{"formula": "gas-phase reaction IrCl3 → IrCl2 + Cl", "xc": "a collision-limit estimate on CCSD(T)//PBE0-D3(BJ) with Lindemann falloff", "remark": "not checked against measurements; the program warned about an electronic state; spin-orbit coupling is treated only roughly", "log₁₀ k_ub (s⁻¹), upper bound at T = 300 °C and p(N2) = 100 Pa": -8.3}
{"formula": "gas-phase reaction Rh(Me-amd)(CO)2 → Rh(Me-amd)(CO) + CO", "case": "Me-amd: N,N'-dimethylacetamidinate", "xc": "a collision-limit estimate on PBE0-D3(BJ) with Lindemann falloff", "remark": "not checked against measurements", "log₁₀ k_ub (s⁻¹), upper bound at T = 300 °C and p(N2) = 100 Pa": -2.1}
{"formula": "gas-phase reaction CH2CHNCCH2 → CH2CN + CH2CH", "xc": "a collision-limit estimate on r2SCAN-D4//PBE0-D3(BJ) with Lindemann falloff", "remark": "not checked against measurements", "log₁₀ k_ub (s⁻¹), upper bound at T = 300 °C and p(N2) = 100 Pa": -6.0}
{"formula": "the gas-phase reaction Al(CH3)I2 → Al(CH3)I + I", "xc": "a collision-limit estimate on PBE0-D3(BJ) with Lindemann falloff", "remark": "not checked against measurements", "log₁₀ k_ub (s⁻¹), upper bound at T = 300 °C and p(N2) = 100 Pa": -13.8}